Task: estimate the LDA result for perovskite-type SrZrO3 with 2 La and 1 vacancy, both on the Sr sublattice, per 8 formula units (lowest-energy configuration found, zero stress, space group Pm, pseudocubic axes with a ≤ b ≤ c) (remark: not checked against measurements; the cell is polar, so this may be a frozen ferroelectric's response; includes local shifts around the defects).
Answer: ionic polarisation (point-charge model, formal valences) 4.6 μC cm⁻²

Q: What does GGA-PBEsol give for perovskite BaZrO3:Bi,Na (1 Bi_Ba + 1 Na_Ba per 8 f.u.) (lowest-energy configuration found, zero stress, space group Pm, pseudocubic axes with a ≤ b ≤ c) (remark: not checked against measurements; the cell is polar, so this may be a frozen ferroelectric's response; includes local shifts around the defects)?
A: The ionic polarisation (point-charge model, formal valences) is 15.6 μC cm⁻².